* a bilayer of H-MoSTe (Te-Mo-S from the bottom) on MoSe2 midway between AbA BcB and AbA CaC stacking, sites lettered from the bottom, anions in capitals, strained to a common lattice: LDA (remark: not checked against measurements) total energy minus that of the AbA BcB stacking sequence 13.43 meV per unit cell, interlayer gap Δz between the interfacial atomic planes 3.406 Å, electrostatic potential jump from the vacuum below to the vacuum above -1267.4 mV
* diamond-cubic germanium, Cu_Ge center, at the measured lattice, charge -2, spin 1/2, about Cs symmetry, nucleus: Cu with 4 Ge at 2.30 to 2.35 Å, part of the defect, 2.35 Å from the atom with the most spin: PBEsol on HSE06 geometries (remark: not checked against measurements; probably depends on the cell's size; sensitive to the k-mesh) ⁶³Cu NQCC (eQV_zz/h) -22.7 MHz
* adsorbate-free Pt(111) surface, ordered monolayer of the phosphonic acid C10H6F17O3P (R-PO(OH)2 → RPO3* + H2, R = 1H,1H,2H,2H-perfluorodecyl), Γ = 3 molecules nm⁻², 1/cell: r²SCAN+rVV10 on rev-vdW-DF2 geometries (remark: not checked against measurements) SAM formation energy per molecule vs the unfunctionalized surface and gas-phase precursor (negative if exothermic) -0.90 eV, work function of the surface without the monolayer 5.84 eV
* a-GaZnO (Ga:Zn = 1:2), Zn atom (bonded to 4 O; 3.92 Å from the defect) at an O vacancy holding one H (charge -1; as H on metal; the missing O was bonded to 1 Ga and 3 Zn; nearest metals Zn at 1.8 Å, Zn at 1.9 Å, Ga at 2.3 Å, Zn at 2.4 Å and Zn at 3.3 Å): HSE06 on r²SCAN geometries (remark: such values missed their lab check; a learned potential made the glass; metals trap two of the electrons, and in HSE06 such forms are almost never as stable as charge +1; includes a lasting rearrangement of the glass) ⁶⁷Zn NMR quadrupolar coupling parameter C_Q -30.5 MHz
* antipolar orthorhombic (Pbca) ZrO2 co-doped with 6.25 cat.% Al and 6.25 cat.% Ta, epitaxial constraint: polar phase (001), biaxial strain +2%, orientation of lowest energy for this phase, 1 SQS, Zr28Al2Ta2O64: r²SCAN+rVV10 (remark: not checked against measurements) minimum pseudocubic lattice parameter 4.911 Å, intermediate pseudocubic lattice parameter 5.120 Å, largest pseudocubic lattice parameter 5.378 Å
* monoclinic hafnium oxide (P2_1/c, #14), W_Hf–Y_Hf center, charge -1, spin 1, about C1 symmetry, nucleus: O with 1 W at 1.99 Å, 1 Hf at 2.03 Å and 1 Y at 2.29 Å, 1.99 Å from the atom with the most spin: PBEsol on HSE06 geometries ¹⁷O Fermi contact term 1.24 MHz, ¹⁷O anisotropic HFCC A_aniso (A∥ = A_iso + 2A_aniso) -2.53 MHz, CQ(¹⁷O) -2.46 MHz, spin-up minus spin-down electron count in the atom's Voronoi cell 0.070 electrons
* a-InZnO (In:Zn = 1:3), O atom (bonded to 5 Zn; 3.42 Å from the defect) at an O vacancy holding one H (charge +1; as H on metal; the missing O was bonded to 1 In and 3 Zn; nearest metals Zn at 1.8 Å, Zn at 2.0 Å, In at 2.4 Å, Zn at 2.5 Å and Zn at 3.0 Å): r²SCAN (remark: such values missed their lab check; a learned potential made the glass; the sign means little, as η is near 1) ¹⁷O quadrupolar coupling constant C_Q -1.38 MHz, ηQ 0.90
* N replacing O near the interface of an amorphous Al2O3 layer on amorphous InGaZn4O7, 5.2 Å from interface 1 in a-Al2O3, coordinated by 3 Al: HSE06 (remark: one site in one model; this method missed its lab check) Et − Ev (+1/-1), a-InGaZn4O7 2.08 eV, (+1/-1) charge transition level below the CBM of amorphous InGaZn4O7 0.40 eV, Et − Ev (+1/-1), a-Al2O3 2.22 eV, (+1/-1) charge transition level below the CBM of amorphous Al2O3 3.21 eV
* reaction CN* → C* + N* on Ir(211) precovered with 3.7 CHC per nm², simulation cell of 1.09 nm² in the surface plane: harmonic transition-state theory on r²SCAN+rVV10//rev-vdW-DF2 (remark: the same calculation in rev-vdW-DF2 missed its lab check on clean surfaces' barriers; the barrier may be far too high, as the path may not begin at the reactant's lowest pose; the layer rearranges into a higher form than its reference, and a lower one may exist; the search may have missed a lower arrangement of the layer) decadic logarithm of the forward rate coefficient in s⁻¹ at 200 °C -10.4, decadic logarithm of the forward rate coefficient in s⁻¹ at 300 °C -6.4, decadic logarithm of the forward rate coefficient in s⁻¹ at 400 °C -3.7, log10 of the reverse rate constant in s⁻¹ at 300 °C, per site at unit coverages -0.6
* hydroxylated α-Al2O3(0001), with 15.3 bridging OH per nm², band of the bend of OH bonded to two Al (the 3rd highest in wavenumber of 4 such; 4 modes per cell) at the reacting site after the step O-H* + MoCl5 → O-MoCl4* + HCl, 1.4 nm² cell: rev-vdW-DF2 (remark: not checked against measurements; the product may have lower forms) IR intensity per cell with the field normal to the surface 70 km/mol
* the reaction SiHBr3* → SiHBr2* + Br* on Si-terminated Mo5Si3(110): harmonic transition-state theory on optB88-vdW//rev-vdW-DF2 (remark: the same calculation in rev-vdW-DF2 missed its lab check on barriers) decadic logarithm of the forward rate coefficient in s⁻¹ at 200 °C 8.5, decadic logarithm of the forward rate coefficient in s⁻¹ at 300 °C 9.2, decadic logarithm of the forward rate coefficient in s⁻¹ at 400 °C 9.7, log10 of the reverse rate constant in s⁻¹ at 300 °C, per site at unit coverages -8.8, log10 of the reactive sticking probability at 300 °C -2.2
* amorphous In-Ga oxide (In:Ga = 3:1), O atom (neighbours In at 2.11 Å (which has 5 O), In at 2.14 Å (5 O), In at 2.25 Å (5 O), In at 2.55 Å (5 O); 2.35 Å from the defect) at an O vacancy (charge +2; the missing O was bonded to 3 In; nearest metals In at 2.2 Å, In at 2.3 Å, In at 2.4 Å, Ga at 3.6 Å and Ga at 3.8 Å), 1 eV broadening, energy scale calibrated to ZnO's measured peak: LAK with a full core hole on r²SCAN geometries (remark: such values missed their lab check; a learned potential made the glass; includes a lasting rearrangement of the glass) O K-edge absorption onset at a cross section of 0.25 Mb 531.44 eV, center of mass of the O K-edge XAS spectrum between 528 and 548 eV 537.86 eV, O K-edge XAS peak position (1st of 2 peaks) 533.0 eV, energy of the 2nd of 2 peaks in the O K-edge XANES 539.1 eV